First-principles data

formula & case & functional & remark & result \\
\hline
amorphous In-Ga oxide (In:Ga = 1:5) & In atom (with a share of the trapped electrons; neighbours O at 2.13, 2.14, 2.15, 2.24 and 2.49 Å; nearest metal Ga at 2.92 Å; 2.0 Å from the defect) at an O vacancy (charge 0; the missing O was bonded to 2 In and 2 Ga; nearest metals In at 2.0 Å, In at 2.0 Å, Ga at 2.1 Å, Ga at 2.5 Å and Ga at 3.1 Å) & DFT-r2SCAN & such values missed their lab check, which had only other elements; a learned potential made the glass & C_Q(¹¹⁵In) 225 MHz; EFG tensor asymmetry 0.29 \\
gas-phase dissociative electron attachment e⁻ + Hmmp → CH3OCH2C(CH3)OH⁻ + CH3 & parent molecule: 1-methoxy-2-methyl-2-propanol & CCSD(T)//ωB97X-D3(BJ) & not checked against measurements & thermochemical reaction threshold ΔE(0 K) 3.53 eV \\
Mo(cyclo[CCHCHCHCHCH])(C6H6) adsorbed on Si-terminated Mo3Si(110) & - & rev-vdW-DF2 & - & q$_{ads}$ (Bader) 0.04 e; work-function difference between the surface with and without the adsorbate, one adsorbate per 2.03 nm² -0.68 eV; highest-frequency harmonic mode of the adsorbate 3119 cm-1 \\
gas-phase ion-pair formation e⁻ + Ru(allyl)(cod) → Ru(cod)⁺ + allyl⁻ + e⁻ & cod: 1,5-cyclooctadiene & ωB97M-V//ωB97X-D3(BJ) & not checked against measurements & thermochemical reaction threshold ΔE(0 K) 8.40 eV \\
interstitial H near the Si(001)/SiO$_2$ interface & depth 7.1 Å in Si (interface 1), bonded to 2 Si in charge state +1 and to 1 Si in charge state -1 & HISS & one site in one model; a metastable level in HSE06; the same calculation in HSE06 missed its lab check & thermodynamic transition level ε(+1/0) relative to the Si valence band maximum 1.19 eV \\
amorphous multicomponent oxide with In, Ga and Zn cations in a mole ratio of 1:1:4 & O atom (bonded to 1 Ga and 2 Zn; 3.58 Å from the defect) at an O vacancy (charge 0; the missing O was bonded to 1 In and 3 Zn; nearest metals Zn at 1.5 Å, Zn at 1.7 Å, In at 1.9 Å, Zn at 2.5 Å and Zn at 3.6 Å) & HSE06 on r²SCAN geometries & such values missed their lab check; a learned potential made the glass; the sign means little, as η is near 1 & ¹⁷O quadrupolar coupling constant C_Q -4.87 MHz \\
Ni(CH$_2$CHCH$_2$)$_2$(g) + 6 SiH$_2$I$_2$(g) → NiSi$_2$(s) + 4 SiHI$_3$(g) + 2 CH$_3$CHCH$_2$(g) + 3 H$_2$(g) & - & ωB97M-V with measured sublimation enthalpies and rev-vdW-DF2's formation energy of the solid & this method missed its lab check & reaction enthalpy at 298 K -3.59 eV \\
lone copper adatom on a pseudomorphic Re monolayer film on Ru(0001) & - & RPBE & the same calculation in r2SCAN+rVV10 missed its lab check on metal adatoms; the added element's arrangement is assumed & adsorption energy referenced to the isolated gas-phase atom (negative if bound) -3.047 eV \\
substrate-free HfO$_2$ film 6 cation layers thick, cut parallel to the (010) plane of the monoclinic P21/c crystal & HCl coverage of 2 per 26 Å² on each side & HSE06 on r²SCAN+rVV10 geometries & not checked against measurements; sensitive to the arrangement of H & abs. face-to-face vacuum-level offset 0.00 eV; ΔIP vs. bare film (bulk VBM reference, mean of both surfaces) 0.17 eV \\
amorphous Si3N4 with 4.3 NH2 and 4.3 NH per nm² & reaction N-H* + HfCpCl3 → N-HfCl3* + CpH (HfCpCl3 = trichloro(cyclopentadienyl)hafnium), 1.16 nm² cell, gas at 10 Pa & transition-state theory on HSE06-D3(BJ)//r²SCAN+rVV10 & r2SCAN+rVV10 missed its lab check on sticking probabilities; its edge-sharing tetrahedra may be unusually reactive; one patch of a glass that a learned potential made; the slab has a lower form; with estimated vibrations & log10(r$_{net}$ / s⁻¹) per site at 150 °C, competing reactions neglected -8.2; log10(r$_{net}$ / s⁻¹) per site at 250 °C, competing reactions neglected -4.9; log10(r$_{net}$ / s⁻¹) per site at 350 °C, competing reactions neglected -4.6; log10(r$_{net}$ / s⁻¹) per site at 450 °C, competing reactions neglected -4.4 \\
polar orthorhombic (Pca21) ZrO$_2$ with Ba on 3.12% of the cation sites and compensating vacancies on 1.56% of the O sites & polar-phase (111) in-plane lattice, ε$_∥$ = -3%, this phase in its lowest-energy epitaxial orientation, single quasirandom Zr$_{31}$BaO$_{63}$ supercell & r²SCAN+rVV10 & - & average AIM (Bader) charge of Ba 1.52 e; average AIM (Bader) charge of Zr 2.68 e; average AIM (Bader) charge of O -1.34 e \\
α-quartz SiO2(0001) with 9.7 geminal silanols per nm² & ordered monolayer of the silanetriol C11H26O4Si (O-H* + R-Si(OH)3 → O-Si(OH)2R* + H2O, R = 11-hydroxyundecyl), 4.87 molecules per nm², 1 per cell & rev-vdW-DF2 & the silanes aren't cross-linked; includes a rearrangement of the surface & gauche defect count of the molecular tails 0 per cell; average number of bonds anchoring the adsorbate to the surface 1 per molecule; d(Si_mol–O_surf) 1.64 Å \\
gas-phase ion-pair formation e⁻ + Mo(EtCp)2H → Mo(EtCp)2⁺ + H⁻ + e⁻ & - & B2GP-PLYP-D3(BJ)//ωB97X-D3(BJ) & not checked against measurements & thermochemical reaction threshold ΔE(0 K) 7.91 eV \\
amorphous In-Ga-Zn oxide (In:Ga:Zn = 2:3:1) & In atom (bonded to 6 O; 3.66 Å from the defect) at interstitial H (charge -1; as H on metal; nearest metals Zn at 1.6 Å, Ga at 1.9 Å, Zn at 2.3 Å, Ga at 2.8 Å and Ga at 3.0 Å) & LAK on r²SCAN geometries & such values missed their lab check, which had only other elements; a learned potential made the glass; usually not the lowest form at this charge; the sign means little, as η is near 1 & C_Q(¹¹⁵In) 220 MHz \\
amorphous InGaZnO$_4$ generated with a cooling rate of 3 K/ps & O atom (bonded to 2 Ga and 1 Zn at 1.84 to 2.05 Å), defect-free quenched configuration #4 & DFT-r2SCAN & such values missed their lab check; a learned potential made the glass & ¹⁷O quadrupolar coupling constant C_Q 5.06 MHz; EFG tensor asymmetry 0.54 \\
clean GaN(10-10) & reaction Mg (adatom) + Ga (top layer) → Mg (top layer) + Ga (adatom) (an adatom's exchange into the top layer), 1.32 nm² cell & transition-state theory on r²SCAN+rVV10 & not checked against measurements & log10 k (k in s⁻¹) at 700 °C 9.3; log10 k (k in s⁻¹) at 900 °C 9.9; log10 k (k in s⁻¹) at 1100 °C 10.3 \\